Computed values

| formula | space group | theory | remark | result |
|---|---|---|---|---|
| trigonal YTiNbO6 | P-31c | r2SCAN | - | in-plane (ab) electron effective mass 4.4 m0; me* along c 5.8 m0 |
| hexagonal Ca2NiCuP2 | P-6m2 | r2SCAN | - | ħω_p 3.73 eV; Fermi velocity vF (rms) 5.92 ×10⁵ m/s; λ × ρ0 22.9 ×10⁻¹⁶ Ω m²; min. plasma freq. 0.49 eV; largest intraband plasma frequency 4.56 eV; resistivity–mean free path product along the best axis 15.6 ×10⁻¹⁶ Ω m² |
| orthorhombic SiH2S | Pmmn | r2SCAN+rVV10 shifted to the HSE06 gap | - | threshold energy for direct absorption of 1 per micrometer 5.17 eV; theoretical blueshift of the absorption onset from the bandgap 0.83 eV; threshold energy for direct absorption of 10 per micrometer 6.60 eV; direct optical absorption coefficient α at λ = 589 nm 0.00 per μm; ideal PCE at 0.5 μm absorber thickness (direct transitions only) 0.0 % |
| Mn3Pd4Cu | Fmmm | r2SCAN | metallic, and in good metals electrons carry most of the heat | B/G ratio 2.27; longitudinal wave velocity 5.00 km s⁻¹; S-wave velocity VS 2.64 km s⁻¹; vm 2.95 km s⁻¹; characteristic Debye temperature Θ 361 K; amorphous limit of the lattice thermal conductivity 0.97 W/m-K |